{"formula": "Bi₃ScBa₃", "sg": "P2₁/c, no. 14", "xc": "r²SCAN+rVV10", "gap slope with pressure [meV/GPa]": -35.2, "calculated gap slope with log volume [eV]": 1.00, "calculated least direct gap slope with log volume [eV]": 0.94, "hydrostatic bulk modulus [GPa]": 28.5}
{"formula": "MnVP2O7", "sg": "C2", "xc": "r²SCAN+U", "gap slope with pressure [meV/GPa]": 2.1, "calculated gap slope with log volume [eV]": -0.27, "calculated least direct gap slope with log volume [eV]": 1.34, "log moment slope with log volume": 0.07, "hydrostatic bulk modulus [GPa]": 129}
{"formula": "MgMo2O4", "sg": "Fd-3m", "xc": "r²SCAN+U", "gap slope with pressure [meV/GPa]": 20.3, "calculated gap slope with log volume [eV]": -3.19, "log moment slope with log volume": 0.37, "hydrostatic bulk modulus [GPa]": 158}
{"formula": "Ga₂ZnTe₂Se₂", "sg": "C2, no. 5", "xc": "r²SCAN+rVV10", "gap slope with pressure [meV/GPa]": 5.2, "calculated gap slope with log volume [eV]": -0.22, "hydrostatic bulk modulus [GPa]": 41.8}
{"formula": "FeZn₂SbO₆", "sg": "R3, no. 146", "xc": "r²SCAN+U", "gap slope with pressure [meV/GPa]": 10.6, "calculated gap slope with log volume [eV]": -2.08, "calculated least direct gap slope with log volume [eV]": -2.08, "log moment slope with log volume": 0.02, "hydrostatic bulk modulus [GPa]": 197}
{"formula": "RbCrI3", "sg": "C2/c", "xc": "r²SCAN+U+rVV10", "gap slope with pressure [meV/GPa]": -145, "calculated gap slope with log volume [eV]": 2.20, "calculated least direct gap slope with log volume [eV]": 1.71, "log moment slope with log volume": 0.11, "hydrostatic bulk modulus [GPa]": 15.2}
{"formula": "ZrLaSbO₆", "sg": "P3̄1c, no. 163", "xc": "r2SCAN", "gap slope with pressure [meV/GPa]": 32.3, "calculated gap slope with log volume [eV]": -4.19, "calculated least direct gap slope with log volume [eV]": -3.77, "hydrostatic bulk modulus [GPa]": 130}
{"formula": "CuSe₂O₅", "sg": "C2/c, no. 15", "xc": "r²SCAN+rVV10", "gap slope with pressure [meV/GPa]": -19.8, "calculated gap slope with log volume [eV]": 0.60, "calculated least direct gap slope with log volume [eV]": 0.30, "log moment slope with log volume": 0.01, "hydrostatic bulk modulus [GPa]": 30.1}
{"formula": "Y2TeSe2", "sg": "Immm", "xc": "r²SCAN+rVV10", "gap slope with pressure [meV/GPa]": -108, "calculated gap slope with log volume [eV]": 4.40, "calculated least direct gap slope with log volume [eV]": 2.24, "hydrostatic bulk modulus [GPa]": 40.8}
{"formula": "MgP₂O₆", "sg": "C2/c, no. 15", "xc": "r2SCAN", "gap slope with pressure [meV/GPa]": 70.2, "calculated gap slope with log volume [eV]": -6.01, "calculated least direct gap slope with log volume [eV]": -6.01, "hydrostatic bulk modulus [GPa]": 85.6}
{"formula": "double perovskite ZrMgLa₂O₆", "xc": "r2SCAN", "gap slope with pressure [meV/GPa]": 6.5, "calculated gap slope with log volume [eV]": -0.96, "calculated least direct gap slope with log volume [eV]": -0.85, "hydrostatic bulk modulus [GPa]": 148}
{"formula": "pyrochlore In₂Pt₂O₇", "xc": "r2SCAN", "gap slope with pressure [meV/GPa]": 36.3, "calculated gap slope with log volume [eV]": -8.06, "calculated least direct gap slope with log volume [eV]": -8.19, "hydrostatic bulk modulus [GPa]": 222}
{"formula": "VSrHO₂", "sg": "P4/mmm, no. 123", "xc": "r2SCAN", "gap slope with pressure [meV/GPa]": -16.8, "calculated gap slope with log volume [eV]": 2.26, "calculated least direct gap slope with log volume [eV]": 2.09, "log moment slope with log volume": 0.39, "hydrostatic bulk modulus [GPa]": 135}
{"formula": "K₃B₆O₁₀Cl", "sg": "R3m, no. 160", "xc": "r2SCAN", "gap slope with pressure [meV/GPa]": 57.7, "calculated gap slope with log volume [eV]": -3.10, "calculated least direct gap slope with log volume [eV]": -3.10, "hydrostatic bulk modulus [GPa]": 53.7}
{"formula": "SrBa₂Sb₂", "sg": "P3̄m1, no. 164", "xc": "r²SCAN+rVV10", "gap slope with pressure [meV/GPa]": -75.4, "calculated gap slope with log volume [eV]": 2.23, "hydrostatic bulk modulus [GPa]": 29.5}
{"formula": "In₆S₇", "sg": "P2₁/m, no. 11", "xc": "r2SCAN", "gap slope with pressure [meV/GPa]": -114, "calculated gap slope with log volume [eV]": 4.99, "calculated least direct gap slope with log volume [eV]": 4.99, "hydrostatic bulk modulus [GPa]": 43.6}